First-principles data

An In atom (bonded to 6 O; 2.81 Å from the defect) at an O vacancy holding two H (charge +2; as one H on metal and a hydroxyl; the missing O was bonded to 1 In, 1 Ga and 1 Zn; nearest metals Ga at 1.8 Å, In at 2.4 Å, Zn at 2.5 Å, Zn at 3.0 Å and Ga at 3.6 Å) in amorphous InGaZnO4 was studied in LAK on r2SCAN geometries (remark: such values missed their lab check, which had only other elements; a learned potential made the glass), where its quadrupole coupling C_Q of ¹¹⁵In equals -132 MHz.